DFT results

Q: What does DFT (PBEsol) give for ordered AlAs₀.₇₅P₀.₂₅ (P4̄3m)?
A: The estimated Vickers hardness (empirical correlation) is 6.211 GPa, the longitudinal wave speed cL in a polycrystal is 6.209 km/s, the transverse sound velocity vt of the polycrystalline aggregate is 3.482 km/s and the θD^el is 410.2 K.

Q: What does MACE-MPA-0 (machine-learned potential) give for the (110) surface of stishovite (silica) (8.9 Å slab)?
A: The surface energy is 1.11 J/m^2.
In experiments on SiO2 (phase not stated), the mean surface energy is 0.287 J/m² (surface free energy in vacuo).

Q: What does PET-OMAD-S+D3(BJ) (machine-learned potential) give for the point defect Cl_Te (next to 1 Cd and 3 Mg) in CdMgTe₃Zn (P6₃mc) (1 of 18 replaced)?
A: The ΔE_sub is -0.75 eV.

Q: What does r2SCAN meta-GGA give for a neutral Cl vacancy in RbNiCl3 (P63/mmc) (30-atom cell, from the pure elements) (remark: doubtful: it includes the strain energy of another functional's geometry)?
A: The defect formation enthalpy ΔHf is 2.65 eV.

Q: What does DFT (PBE) give for Al₅NP₄ (Imm2)?
A: The E_form is -0.65 eV atom⁻¹.

Task: estimate the CHGNet 0.3.0 (machine-learned potential) result for the (110) surface of AgCs₂F₆Ga (Fm3̄m) (6.4 Å slab).
Answer: surface energy 0.21 J/m^2

Task: estimate the DFT (PBEsol) result for a thin film exposing the (100) face of RuO₂ (ruthenium(IV) oxide) (thickness t ≈ 9 Å).
Answer: mean density of states in a window of roughly ±0.2 eV centred on EF 0.548 states/eV per atom

Task: estimate the DFT (PBEsol) result for ordered Cs₀.₇₅Rb₀.₂₅H (Pm3̄m).
Answer: longitudinal wave speed cL in a polycrystal 2.473 km/s, transverse sound velocity vt of the polycrystalline aggregate 1.504 km/s and θD^el 159.8 K